We ran HSE06 on the (11-20) surface of CsTlTe (P3m1) (12.4 Å film) and found that its theoretical band gap is 1.6 eV.
When Sn substituting for Al in YAlO3 (Pnma) (1 in 8) is calculated with LDA, the net spin moment of the cell is 0.943 μB and the largest spin moment on one atom is 0.329 μB.
When chlorine at the carbon position (ClC) (site 3 of 3) in C5Nb2Ta4 (C2/m) (doped with 20% chlorine) is calculated with HSE06, the density of states within about 0.4 eV of the Fermi level is 0.321 states/eV per atom.
We ran LDA (VWN) on I4LiSc (C2/m) (remark: doubtful) and found that its hole mass (harmonic mean over directions) is 0.910 m_e.
We ran PET-OMat-S (machine-learned potential) on the (11-20) surface of La5As4Bi (R-3m) (8.7 Å film) and found that its surface energy is 0.9 J/m2.
When Al3GaGe2O10 (Cm) is calculated with MACE-MPA-0+D3(BJ) (machine-learned potential), the shear modulus (Hill average) is 92.46 GPa, the Young's modulus (Hill average) is 238.8 GPa, the highest zone-centre vibration of the computed cell is 875.9 cm⁻¹, the energy of mixing from Ga2GeO5 and Al2GeO5 in the Cmcm structure is 5.215 meV/atom, the Poisson's ratio (Hill average) is 0.291 and the longitudinal speed of sound in a polycrystal is 8.237 km/s.
We ran LDA on a nanosheet of NbS6SnW and found that its work function is 6.0 eV.
We ran r²SCAN+D3(BJ) on a sheet of Ga2SeS (P-3m1) (1 layer) (remark: doubtful) and found that its electron affinity is 3.5 eV.